DFT results

At the DD-PBE0 on HSE06 geometries level, Ge on the Ga site adjacent to Mn on the Ga site ($\mathrm{Ge_{Ga}}$–$\mathrm{Mn_{Ga}}$) in GaN (charge 0, spin 5/2, about C1 symmetry, nucleus: Mn with 4 N at 2.06 to 2.11 Å, part of the defect and with the most spin) (remark: transition-metal guests' couplings missed their lab check; the orbital term is left out, and may be large) shows a ⁵⁵Mn isotropic hyperfine coupling constant of -103 MHz and a ⁵⁵Mn anisotropic hyperfine coupling b (A∥ = a + 2b) of -0.89 MHz.